tetragonal CrFe2PtN [P4/mmm] by r²SCAN -> imaginary part of the interband dielectric function at 0.5 eV 85, imaginary part of the interband dielectric function at 0.75 eV 44, imaginary part of the interband dielectric function at 1 eV 37, imaginary part of the interband dielectric function at 1.25 eV 34, imaginary part of the interband dielectric function at 1.5 eV 31, imaginary part of the interband dielectric function at 2 eV 20
tetragonal ZrWRh6 [P4/mmm] by r²SCAN -> computed band gap 0.0 eV